Simulation summary

When Sr4P2O [Cmce] is calculated with r²SCAN+rVV10, the volume is 26 Å³ per atom.
We ran r²SCAN+rVV10 on K4NaCe3Se8 [R-3m] and found that its volume is 30 Å³ per atom.
When Ra2YCr3O8 [P4/mmm] is calculated with r²SCAN+U, the volume is 13 Å³ per atom.
When Pt2GaSi2 [P6_3/mmc] is calculated with r²SCAN, the volume is 16 Å³ per atom.
When La2FePdSi4 [Amm2] is calculated with r²SCAN, the volume is 19 Å³ per atom.
When La4PNTe2 [P2/m] is calculated with r²SCAN+rVV10, the volume is 28 Å³ per atom.
We ran r²SCAN on Hf2IrPt5 [Pbam] and found that its volume is 16 Å³ per atom.
When Rb2UTe3O12 [R-3m] is calculated with r²SCAN, the volume is 16 Å³ per atom.